First-principles data

- pristine RuAl (110) facet, Ru atom (in C8H10O2Ru; bonded to 6 C, and to 2 Al of the surface) of reacted tricarbonyl(2,3-dimethylbutadiene)ruthenium (split into C8H10O2Ru (on Al and Ru) and CO (on Ru)), surface coverage 1.00 nm⁻²: RPBE ΔSCF on r2SCAN+rVV10 geometries (remark: its lab check passed, but had no case like this; other products may be lower; less sure for a transition metal in a compound) core-level Ru 3d5/2 binding-energy shift (relative to the substrate's own line) 1.07 eV